Calculated properties

Compound & Space group & Case & Method & Total spin moment m_s of the cell [Bohr magnetons] & Highest spin moment of any atom [Bohr magnetons] \\
\hline
RbClF & No. 139 & neutral vacant F site (Va_{F}), cell size N_atoms = 30 & GGA-PBEsol & 1 & 0.442 \\
Al5GaN6 & No. 38 & neutral vacant N site (Va_{N}) (site 5 of 6), cell size N_atoms = 48 & GGA-PBEsol & 1 & 0.049 \\
barium zinc oxysulfide & No. 29 & neutral vacant Ba site (Va_{Ba}), cell size N_atoms = 32 & SOGGA & 2 & 0.340 \\
selenium & No. 19 & neutral Li at an interstitial site (Li_{i}), cell size N_atoms = 32 & r2SCAN meta-GGA & 1 & 0.241 \\